TaGa2Al (space group I4/mmm), (112)-oriented surface | r²SCAN (remark: on (112), next to Ta) | DFT-r2SCAN reaction barrier for CH4 dissociation starting from the free molecule and clean surface: 0.58 eV | r2SCAN CH4* dissociation barrier: 0.69 eV | transition-state energy ETS for dissociative adsorption of CH4 (r²SCAN): 0.58 eV
Ca3GeTe4 (space group R3m) | r2SCAN+rVV10 | net magnetic moment μ: 0.00 μB/atom
wurtzite boron nitride | a calculation of effective masses (r2SCAN on HSE06's structure, without spin-orbit coupling) | closest approach in energy of the top valence band to the next lower band around the VBM: 0.00 eV | smallest principal effective mass of holes: 0.81 m₀ | effective hole mass mh* along the direction of largest mass: 1.25 m₀ | abs(Ev↑ − Ev↓): 0.00 eV | vertical energy spacing from the valence band edge to the next band below: 0.00 eV
AcSc11Te12 (space group P-31m), spin-unpolarized | r2SCAN+rVV10 | computed bandgap energy: 0.00 eV
Rb4BaSrTh2O8 (space group C2/m) | r²SCAN | rigidity modulus: 34 GPa | modulus of elasticity: 86 GPa
MgSi2O5 (space group Pnna), (010) surface | r²SCAN (remark: perhaps lowered by a distortion) | specific surface energy: 1.27 J m-2
Mg3Mo2O9 (space group Pnma) | r²SCAN | ρ: 3.44 g/cm³ | energy relative to competing phases: 25 meV/atom | atomisation energy per atom: 5.53 eV per atom
Y4SiTe3 (space group P2/c) | r²SCAN | ρ: 5.57 g/cm³ | energy relative to competing phases: 1 meV/atom | atomisation energy per atom: 4.98 eV per atom | density of states at the Fermi level: 0.36 per eV per atom
1T-NbTe2 (space group P-3m1) | r2SCAN+D4 | K0: 30 GPa
Sb(N3)3 (space group R-3), (2-1-13) surface | r2SCAN+rVV10 | specific surface energy: 0.23 J m-2
SrMg2As2 (space group P-3m1) | r2SCAN+rVV10 | ΔHf: -1.16 eV per atom
Sc3C2 (space group P3m1) | r²SCAN | mean atomic volume: 16.1 Å^3/atom
ScHf2NbC3N (space group R3m), (01-18)-oriented surface | r²SCAN | specific surface energy: 1.64 J m-2
Tl2TaF7 (space group P2_1/c) | HSE06 | computed smallest valence-to-conduction band separation at the same k-point: 5.91 eV | bandgap calculated with spin–orbit coupling (SOC): 5.81 eV
AgGa5Se8 (space group P-4) | r2SCAN+rVV10 | computed bandgap energy: 0.95 eV
Y2Hf2N3F2 (space group R-3m) | r²SCAN | ρ: 8.62 g/cm³ | energy relative to competing phases: 147 meV/atom | atomisation energy per atom: 6.63 eV per atom | density of states at the Fermi level: 0.29 per eV per atom